Simulation summary

[transition-state theory on rev-vdW-DF2//r2SCAN+rVV10] amorphous RuO2 film on Ru(0001) bearing 3.8 OH/nm² (model of the native oxide on Ru), reaction C4H9S* → C4H8 + S* + H* at a full inhibitor layer of butanethiol (bound by BuSH + OH* → C4H9S* + H2O; 3.8 per nm²), supercell area of 1.57 nm² (remark: r2SCAN+rVV10 missed its lab check on layers' densities and losses; its electronic state is in doubt; one patch of a glass that a learned potential made; the loss may only thin the layer): lg(r_net / s⁻¹) per site, competing pathways excluded, T = 150 °C = -4.9, lg(r_net / s⁻¹) per site, competing pathways excluded, T = 250 °C = -1.4, lg(r_net / s⁻¹) per site, competing pathways excluded, T = 350 °C = 0.9, lg(r_net / s⁻¹) per site, competing pathways excluded, T = 450 °C = 2.7
[transition-state theory on r2SCAN+rVV10] Rh (111), bare, reaction HfCl4 → HfCl3* + Cl* at a full inhibitor layer of butanethiol (bound by BuSH → C4H9S* + ½ H2; 7.0 per nm²), less one molecule per cell,, 0.99 nm² supercell, gas pressure 10 Pa (remark: not checked against measurements; from a constrained structure, not a true saddle; r2SCAN+rVV10's magnetism here may be an artefact; the final products' energy is unknown; the inhibitors move aside, over an unknown barrier; the reference layer relaxed to a lower form; the top may be a constrained point on the way into the layer; with estimated vibrations): lg(r_net / s⁻¹) per site, competing pathways excluded, T = 150 °C = -32.6, lg(r_net / s⁻¹) per site, competing pathways excluded, T = 250 °C = -26.4, lg(r_net / s⁻¹) per site, competing pathways excluded, T = 350 °C = -22.2
[transition-state theory on HSE06-D3(BJ)//r2SCAN+rVV10] amorphous Si3N4 with 4.3 NH2 and 4.3 NH per nm², reaction N-H* + HfCp(NMe2)3 → N-Hf(C5H5)(NMe2)2* + HNMe2 (HfCp(NMe2)3 = (cyclopentadienyl)tris(dimethylamido)hafnium) at a full inhibitor layer of octylphosphonic acid (bound by OctPO3H2 + NH2* → PC8H18O3* + NH3; 4.3 per nm²), less one molecule per cell,, 1.16 nm² cell, gas at 10 Pa (remark: not checked against measurements; from a constrained structure, not a true saddle; its edge-sharing tetrahedra may be unusually reactive; one patch of a glass that a learned potential made; the final products' energy is unknown; the reference layer relaxed to a lower form; the slab has a lower form; with estimated vibrations): lg(r_net / s⁻¹) per site, competing pathways excluded, T = 150 °C = -75.6, lg(r_net / s⁻¹) per site, competing pathways excluded, T = 250 °C = -62.0, lg(r_net / s⁻¹) per site, competing pathways excluded, T = 350 °C = -52.7
[transition-state theory on rev-vdW-DF2//r2SCAN+rVV10] Ru (0001), bare, reaction [C6H5S]* + Ru(tmm)(CO)3 → [C6H5S]Ru(tmm)(CO)2* + CO (Ru(tmm)(CO)3 = tricarbonyl(trimethylenemethane)ruthenium) at a full inhibitor layer of benzenethiol (bound by PhSH → C6H5S* + ½ H2; 1.9 per nm²), 1.57 nm² supercell, gas pressure 10 Pa (remark: not checked against measurements; from a constrained structure, not a true saddle; with estimated vibrations): lg(r_net / s⁻¹) per site, competing pathways excluded, T = 150 °C = -8.6, lg(r_net / s⁻¹) per site, competing pathways excluded, T = 250 °C = -7.2, lg(r_net / s⁻¹) per site, competing pathways excluded, T = 350 °C = -6.2
[transition-state theory on rev-vdW-DF2//r2SCAN+rVV10] bare Cu(111), reaction [C6H6N]* + HfCp2Me2 → Me* + [C6H6N]Hf(C5H5)2Me (HfCp2Me2 = bis(cyclopentadienyl)dimethylhafnium) at a full inhibitor layer of aniline (bound by aniline → C6H6N* + ½ H2; 5.4 per nm²), less one molecule per cell,, 1.48 nm² cell, gas at 10 Pa (remark: not checked against measurements; a surface atom is drawn up, over an unknown barrier; an inhibitor lifts off the surface, over an unknown barrier; from a constrained structure, not a true saddle; with estimated vibrations): lg(r_net / s⁻¹) per site, competing pathways excluded, T = 150 °C = -14.3, lg(r_net / s⁻¹) per site, competing pathways excluded, T = 250 °C = -12.0, lg(r_net / s⁻¹) per site, competing pathways excluded, T = 350 °C = -10.3
[transition-state theory on rev-vdW-DF2//r2SCAN+rVV10] Ge(100)-2×1:H, with a single H on every dimer atom, reaction aniline → NHPh* + H* (by N-H scission), 1.28 nm² supercell, gas pressure 10 Pa (remark: this method missed its lab check on sticking probabilities; the product can fall back, so it assumes a further step that takes 1 s): lg(r_net / s⁻¹) per site, competing pathways excluded, T = 150 °C = -14.3, lg(r_net / s⁻¹) per site, competing pathways excluded, T = 250 °C = -14.2, lg(r_net / s⁻¹) per site, competing pathways excluded, T = 350 °C = -14.0, lg(r_net / s⁻¹) per site, competing pathways excluded, T = 450 °C = -14.0
[transition-state theory on HSE06-D3(BJ)//r2SCAN+rVV10] 2×1 reconstruction of Si(100) with one NH2 and one H coadsorbed on each dimer and NH2 at the same end of every dimer in a row, reaction Si-H* + Ru(tmm)(CO)3 → Si-Ru(CO)3(tmm·H)* (Ru(tmm)(CO)3 = tricarbonyl(trimethylenemethane)ruthenium) at a full inhibitor layer of butanethiol (bound by BuSH + NH2* → C4H9S* + NH3; 3.4 per nm²), less one molecule per cell,, 1.18 nm² supercell, gas pressure 10 Pa (remark: not checked against measurements; its electronic state is in doubt; the product can fall back, so it assumes a further step that takes 1 s; with estimated vibrations): lg(r_net / s⁻¹) per site, competing pathways excluded, T = 150 °C = -14.6, lg(r_net / s⁻¹) per site, competing pathways excluded, T = 250 °C = -12.3, lg(r_net / s⁻¹) per site, competing pathways excluded, T = 350 °C = -12.3
[transition-state theory on r2SCAN+rVV10] a-TiO2 (4.1 OH/nm²), reaction O-[C3H9Si]* + TiCl4 → O-TiCl3* + [C3H9Si]Cl at a full inhibitor layer of (dimethylamino)trimethylsilane (bound by SiMe3(NMe2) + H* → SiC3H9* + C2H7N; 3.4 per nm²), 1.46 nm² supercell, gas pressure 10 Pa (remark: not checked against measurements; one patch of a glass that a learned potential made; with estimated vibrations): lg(r_net / s⁻¹) per site, competing pathways excluded, T = 150 °C = -6.0, lg(r_net / s⁻¹) per site, competing pathways excluded, T = 250 °C = -5.1, lg(r_net / s⁻¹) per site, competing pathways excluded, T = 350 °C = -4.4
[transition-state theory on r2SCAN+rVV10] HfO2 (amorphous, bare surface), reaction [C6H5N]H* + MoO2Cl2 → [C6H5N]MoO2Cl* + HCl at a full inhibitor layer of aniline (bound by aniline → C6H6N* + H*; 1.7 per nm²), less one molecule per cell,, 1.19 nm² supercell, gas pressure 10 Pa (remark: not checked against measurements; one patch of a glass that a learned potential made; the reference layer relaxed to a lower form; with estimated vibrations): lg(r_net / s⁻¹) per site, competing pathways excluded, T = 250 °C = 3.3, lg(r_net / s⁻¹) per site, competing pathways excluded, T = 400 °C = 4.2, lg(r_net / s⁻¹) per site, competing pathways excluded, T = 550 °C = 4.1
[transition-state theory on r2SCAN+rVV10] bare Mo(110), reaction Al(iBu)3 → Al(iBu)2* + iBu* (Al(iBu)3 = triisobutylaluminium) at a full inhibitor layer of butanethiol (bound by BuSH → C4H9S* + ½ H2; 5.9 per nm²), 1.54 nm² cell, gas at 10 Pa (remark: not checked against measurements; a surface atom is drawn up, over an unknown barrier; from a constrained structure, not a true saddle; its electronic state is in doubt; the final products' energy is unknown; the inhibitors move aside, over an unknown barrier; with estimated vibrations): lg(r_net / s⁻¹) per site, competing pathways excluded, T = 150 °C = -94.6, lg(r_net / s⁻¹) per site, competing pathways excluded, T = 250 °C = -77.2, lg(r_net / s⁻¹) per site, competing pathways excluded, T = 350 °C = -65.4
[transition-state theory on r2SCAN+rVV10] Co (0001), bare, reaction [C4H7O]* + MoO2Cl2 → Cl* + [C4H7O]MoO2Cl* at a full inhibitor layer of butanal (bound by butanal → C4H7O* + ½ H2; 6.1 per nm²), less one molecule per cell,, 1.47 nm² supercell, gas pressure 10 Pa (remark: not checked against measurements; from a constrained structure, not a true saddle; the product can fall back, so it assumes a further step that takes 1 s; the reference layer relaxed to a lower form; the top may be a constrained point on the way into the layer; with estimated vibrations): lg(r_net / s⁻¹) per site, competing pathways excluded, T = 250 °C = -3.2, lg(r_net / s⁻¹) per site, competing pathways excluded, T = 400 °C = -5.5, lg(r_net / s⁻¹) per site, competing pathways excluded, T = 550 °C = -6.9
[transition-state theory on HSE06-D3(BJ)//r2SCAN+rVV10] hydroxylated monoclinic ZrO2(-111), with 4.5 bridging OH per nm², reaction Si(nPr)(OMe)3 → Si(nPr)(OMe)2* + OMe* (with one of the surface's OH pulled off it and onto the Si; Si(nPr)(OMe)3 = trimethoxy(propyl)silane), 1.33 nm² cell, gas at 10 Pa (remark: r2SCAN+rVV10 missed its lab check on sticking probabilities; a higher saddle may lie on the way; includes a rearrangement of the surface; the product can fall back, so it assumes a further step that takes 1 s; with estimated vibrations): lg(r_net / s⁻¹) per site, competing pathways excluded, T = 150 °C = -4.3, lg(r_net / s⁻¹) per site, competing pathways excluded, T = 250 °C = -3.5, lg(r_net / s⁻¹) per site, competing pathways excluded, T = 350 °C = -3.3, lg(r_net / s⁻¹) per site, competing pathways excluded, T = 450 °C = -5.3
[transition-state theory on HSE06-D3(BJ)//r2SCAN+rVV10] Si0.5Ge0.5(100) with OH on each dimer's Si and H on its Ge, on alternate sides of the row, reaction O-[C3H9Si]* + Ru(EtCp)2 → O-Ru(EtCp)* + [C3H9Si]EtCp (Ru(EtCp)2 = bis(ethylcyclopentadienyl)ruthenium) at a full inhibitor layer of (dimethylamino)trimethylsilane (bound by SiMe3(NMe2) + H* → SiC3H9* + C2H7N; 3.3 per nm²), less one molecule per cell,, 1.22 nm² supercell, gas pressure 10 Pa (remark: not checked against measurements; from a constrained structure, not a true saddle; one random arrangement of the alloy; the final products' energy is unknown; with estimated vibrations): lg(r_net / s⁻¹) per site, competing pathways excluded, T = 150 °C = -56.8, lg(r_net / s⁻¹) per site, competing pathways excluded, T = 250 °C = -46.3, lg(r_net / s⁻¹) per site, competing pathways excluded, T = 350 °C = -39.2
[transition-state theory on rev-vdW-DF2//r2SCAN+rVV10] wurtzite CoO(0001) with 5.7 bridging OH per nm² (a model of cobalt's native oxide), carrying the product of Mo(CO)6 → Mo(CO)5* + CO, reaction Mo(CO)5* + H2 → Mo(CO)4(H2)* + CO, 1.40 nm² supercell, gas pressure 10 Pa (remark: not checked against measurements; a lower path may exist; the ligand could probably leave far faster unaided; this method nearly closes the oxide's gap): lg(r_net / s⁻¹) per site, competing pathways excluded, T = 150 °C = -6.9, lg(r_net / s⁻¹) per site, competing pathways excluded, T = 250 °C = -4.4, lg(r_net / s⁻¹) per site, competing pathways excluded, T = 350 °C = -2.7, lg(r_net / s⁻¹) per site, competing pathways excluded, T = 450 °C = -1.4
[transition-state theory on r2SCAN+rVV10] bare TiN(100), reaction CoCp2 → C10H9Co* + H* (by C-H scission, with the H going to the surface's N; CoCp2 = bis(cyclopentadienyl)cobalt), 1.16 nm² cell, gas at 10 Pa (remark: this method missed its lab check on sticking probabilities; the product can fall back, so it assumes a further step that takes 1 s; with estimated vibrations): lg(r_net / s⁻¹) per site, competing pathways excluded, T = 150 °C = -14.1, lg(r_net / s⁻¹) per site, competing pathways excluded, T = 250 °C = -14.0, lg(r_net / s⁻¹) per site, competing pathways excluded, T = 350 °C = -13.9, lg(r_net / s⁻¹) per site, competing pathways excluded, T = 450 °C = -13.8
[transition-state theory on ωB97M-V//r2SCAN+rVV10] F-terminated amorphous Al2O3 (7.2 F nm⁻²), reaction [C5H15NSi]* + HfCl4 → [C5H15NSi]·HfCl4 at a full inhibitor layer of (dimethylamino)trimethylsilane (bound by SiMe3(NMe2) → SiMe3(NMe2)*; 0.9 per nm²), 1.11 nm² supercell, gas pressure 10 Pa (remark: not checked against measurements; one patch of a glass that a learned potential made; the slab has a lower form; with estimated vibrations): lg(r_net / s⁻¹) per site, competing pathways excluded, T = 150 °C = -19.6, lg(r_net / s⁻¹) per site, competing pathways excluded, T = 250 °C = -13.5, lg(r_net / s⁻¹) per site, competing pathways excluded, T = 350 °C = -10.7
[transition-state theory on r2SCAN+rVV10] W (110), bare, reaction [C2H5O]* + Mo(cht)(CO)3 → [C2H5O]Mo(cht)(CO)2* + CO (Mo(cht)(CO)3 = tricarbonyl(cycloheptatriene)molybdenum) at a full inhibitor layer of ethanol (bound by EtOH → C2H5O* + ½ H2; 6.7 per nm²), 1.48 nm² supercell, gas pressure 10 Pa (remark: not checked against measurements; from a constrained structure, not a true saddle; the final products' energy is unknown; with estimated vibrations): lg(r_net / s⁻¹) per site, competing pathways excluded, T = 150 °C = -50.7, lg(r_net / s⁻¹) per site, competing pathways excluded, T = 250 °C = -41.9, lg(r_net / s⁻¹) per site, competing pathways excluded, T = 350 °C = -35.9
[transition-state theory on optB88-vdW//r2SCAN+rVV10] a-SiO2 (4.1 OH/nm²), reaction O-H* + Hf(NMe2)4 → O-Hf(NMe2)3* + HNMe2 (Hf(NMe2)4 = tetrakis(dimethylamido)hafnium) at a full inhibitor layer of octylphosphonic acid (bound by OctPO3H2 + OH* → PC8H18O3* + H2O; 4.1 per nm²), less one molecule per cell,, 1.45 nm² supercell, gas pressure 10 Pa (remark: not checked against measurements; an unconfirmed saddle; one patch of a glass that a learned potential made; the reference layer relaxed to a lower form; the separated products may be too high; the slab has a lower form; with estimated vibrations): lg(r_net / s⁻¹) per site, competing pathways excluded, T = 150 °C = -5.7, lg(r_net / s⁻¹) per site, competing pathways excluded, T = 250 °C = -5.2, lg(r_net / s⁻¹) per site, competing pathways excluded, T = 350 °C = -4.8
[transition-state theory on rev-vdW-DF2//r2SCAN+rVV10] OH-terminated hexagonal La2O3(0001) at a coverage of 10.0 OH nm⁻², reaction O-H* + HfCp(NMe2)3 → O-Hf(C5H5)(NMe2)2* + HNMe2 (HfCp(NMe2)3 = (cyclopentadienyl)tris(dimethylamido)hafnium), 1.20 nm² supercell, gas pressure 10 Pa (remark: this method missed its lab check on sticking probabilities; includes a rearrangement of the surface; the slab has a lower form; the surface has many forms, and lower ones may exist): lg(r_net / s⁻¹) per site, competing pathways excluded, T = 150 °C = 3.4, lg(r_net / s⁻¹) per site, competing pathways excluded, T = 250 °C = 1.7, lg(r_net / s⁻¹) per site, competing pathways excluded, T = 350 °C = 0.6, lg(r_net / s⁻¹) per site, competing pathways excluded, T = 450 °C = -0.3
[transition-state theory on optB88-vdW//r2SCAN+rVV10] clean distorted cubic-phase TaN(100), reaction aniline → C6H6N* + H* (by C-H scission, on the surface's metal atoms), 1.54 nm² supercell, gas pressure 10 Pa (remark: r2SCAN+rVV10 missed its lab check on sticking probabilities; a structure isn't fully relaxed; assumes that the H is carried off; its electronic state is in doubt; the ideal slab's distortion is peculiar to this cell): lg(r_net / s⁻¹) per site, competing pathways excluded, T = 150 °C = -0.6, lg(r_net / s⁻¹) per site, competing pathways excluded, T = 250 °C = 2.2, lg(r_net / s⁻¹) per site, competing pathways excluded, T = 350 °C = 3.8, lg(r_net / s⁻¹) per site, competing pathways excluded, T = 450 °C = 4.2
[transition-state theory on HSE06-D3(BJ)//r2SCAN+rVV10] amorphous MoO3 with 4.1 OH per nm² (a model of molybdenum's native oxide), reaction Ru(EtCp)2 → C14H17Ru* + H* (by C-H scission, and then H2O leaves to the gas; Ru(EtCp)2 = bis(ethylcyclopentadienyl)ruthenium) at a full inhibitor layer of butanethiol (bound by BuSH + OH* → C4H9S* + H2O; 4.1 per nm²), less one molecule per cell,, 1.46 nm² cell, gas at 10 Pa (remark: not checked against measurements; its electronic state is in doubt; one patch of a glass that a learned potential made; the product can fall back, so it assumes a further step that takes 1 s; with estimated vibrations): lg(r_net / s⁻¹) per site, competing pathways excluded, T = 150 °C = -17.5, lg(r_net / s⁻¹) per site, competing pathways excluded, T = 250 °C = -14.8, lg(r_net / s⁻¹) per site, competing pathways excluded, T = 350 °C = -13.2
[transition-state theory on r2SCAN+rVV10] Cu2O(100) with 5.6 bridging OH per nm² (a model of copper's native oxide), carrying the product of Ru(C6H6)(chd) → C12H13Ru* + H* (by C-H scission, and then H2O leaves to the gas, taking the surface's OH with it), reaction Ru(chd)(C6H5)* + H2 → Ru(C6H5)(H2)* + chd (with the co-reactant's H-H bond parted), 1.43 nm² supercell, gas pressure 10 Pa (remark: not checked against measurements; a higher saddle may lie on the way; a lower path may exist; an unconfirmed saddle; the precursor's own reaction is doubtful; the saddle may be that of another motion; with estimated vibrations): lg(r_net / s⁻¹) per site, competing pathways excluded, T = 150 °C = -9.9, lg(r_net / s⁻¹) per site, competing pathways excluded, T = 250 °C = -7.2, lg(r_net / s⁻¹) per site, competing pathways excluded, T = 350 °C = -5.4, lg(r_net / s⁻¹) per site, competing pathways excluded, T = 450 °C = -4.1
[transition-state theory on rev-vdW-DF2//r2SCAN+rVV10] rutile SnO2(110) terminated by 4.7 terminal and 4.7 bridging OH groups per nm², reaction O-H* + Ru(dmbd)(CO)3 → O-Ru(CO)3(dmbd·H)* (Ru(dmbd)(CO)3 = tricarbonyl(2,3-dimethylbutadiene)ruthenium), 1.29 nm² supercell, gas pressure 10 Pa (remark: this method missed its lab check on sticking probabilities; other bonds change too; sensitive to the slab's thickness; the product can fall back, so it assumes a further step that takes 1 s; the saddle may be that of another motion; with estimated vibrations): lg(r_net / s⁻¹) per site, competing pathways excluded, T = 150 °C = -13.4, lg(r_net / s⁻¹) per site, competing pathways excluded, T = 250 °C = -13.7, lg(r_net / s⁻¹) per site, competing pathways excluded, T = 350 °C = -13.9, lg(r_net / s⁻¹) per site, competing pathways excluded, T = 450 °C = -14.0